Os<sub>4</sub>LaB<sub>4</sub> (P4<sub>2</sub>/n) by DFT-r2SCAN -> volume-normalized absorption cross section of a small nanosphere in water (400–700 nm) 8.1 μm²/μm³, volume-normalized absorption cross section of a small nanosphere in water (700–1350 nm) 3.3 μm²/μm³
Pd<sub>9</sub>BaGe<sub>2</sub> (I4<sub>1</sub>/amd) by DFT-r2SCAN -> volume-normalized absorption cross section of a small nanosphere in water (400–700 nm) 16 μm²/μm³, volume-normalized absorption cross section of a small nanosphere in water (700–1350 nm) 4.8 μm²/μm³
SnBa<sub>2</sub>GeN (P2<sub>1</sub>/m) by r2SCAN+rVV10 -> volume-normalized absorption cross section of a small nanosphere in water (400–700 nm) 15 μm²/μm³, volume-normalized absorption cross section of a small nanosphere in water (700–1350 nm) 5.0 μm²/μm³
AuVTi (P4/nmm) by DFT-r2SCAN -> volume-normalized absorption cross section of a small nanosphere in water (400–700 nm) 9.3 μm²/μm³, volume-normalized absorption cross section of a small nanosphere in water (700–1350 nm) 3.6 μm²/μm³
SrTiIr (P4/nmm) by DFT-r2SCAN -> volume-normalized absorption cross section of a small nanosphere in water (400–700 nm) 18 μm²/μm³, volume-normalized absorption cross section of a small nanosphere in water (700–1350 nm) 5.8 μm²/μm³
Ni<sub>3</sub>ScP<sub>2</sub> (C2/m) by DFT-r2SCAN -> volume-normalized absorption cross section of a small nanosphere in water (400–700 nm) 16 μm²/μm³, volume-normalized absorption cross section of a small nanosphere in water (700–1350 nm) 5.8 μm²/μm³
ordered RhSb<sub>0.5</sub>As<sub>0.5</sub> (P2<sub>1</sub>/m) by DFT-r2SCAN -> volume-normalized absorption cross section of a small nanosphere in water (400–700 nm) 13 μm²/μm³, volume-normalized absorption cross section of a small nanosphere in water (700–1350 nm) 4.9 μm²/μm³
CuAl5 (P4/mmm) by DFT-r2SCAN -> volume-normalized absorption cross section of a small nanosphere in water (400–700 nm) 4.4 μm²/μm³, volume-normalized absorption cross section of a small nanosphere in water (700–1350 nm) 1.3 μm²/μm³
Cu<sub>4</sub>PdSr (F-43m) by DFT-r2SCAN -> volume-normalized absorption cross section of a small nanosphere in water (400–700 nm) 22 μm²/μm³, volume-normalized absorption cross section of a small nanosphere in water (700–1350 nm) 3.5 μm²/μm³
PtRhRuV (Pmmm) by DFT-r2SCAN -> volume-normalized absorption cross section of a small nanosphere in water (400–700 nm) 6.0 μm²/μm³, volume-normalized absorption cross section of a small nanosphere in water (700–1350 nm) 2.1 μm²/μm³
Ga<sub>7</sub>PdBa<sub>2</sub> (P-4m2) by DFT-r2SCAN -> volume-normalized absorption cross section of a small nanosphere in water (400–700 nm) 14 μm²/μm³, volume-normalized absorption cross section of a small nanosphere in water (700–1350 nm) 5.5 μm²/μm³
Sc<sub>8</sub>C<sub>3</sub>NS<sub>3</sub> (R-3m) by DFT-r2SCAN -> volume-normalized absorption cross section of a small nanosphere in water (400–700 nm) 12 μm²/μm³, volume-normalized absorption cross section of a small nanosphere in water (700–1350 nm) 7.6 μm²/μm³
ZnAg<sub>2</sub>Ba (R3m) by DFT-r2SCAN -> volume-normalized absorption cross section of a small nanosphere in water (400–700 nm) 37 μm²/μm³, volume-normalized absorption cross section of a small nanosphere in water (700–1350 nm) 5.5 μm²/μm³
ZnLi<sub>2</sub>Rb<sub>3</sub>F<sub>9</sub> (P-3m1) by DFT-r2SCAN -> volume-normalized absorption cross section of a small nanosphere in water (400–700 nm) 13 μm²/μm³, volume-normalized absorption cross section of a small nanosphere in water (700–1350 nm) 12 μm²/μm³
Ir<sub>4</sub>Nb<sub>3</sub>Ti (P4/mmm) by DFT-r2SCAN -> volume-normalized absorption cross section of a small nanosphere in water (400–700 nm) 7.8 μm²/μm³, volume-normalized absorption cross section of a small nanosphere in water (700–1350 nm) 5.6 μm²/μm³
Sn<sub>2</sub>Ni<sub>4</sub>MgY (R-3m) by DFT-r2SCAN -> volume-normalized absorption cross section of a small nanosphere in water (400–700 nm) 24 μm²/μm³, volume-normalized absorption cross section of a small nanosphere in water (700–1350 nm) 6.8 μm²/μm³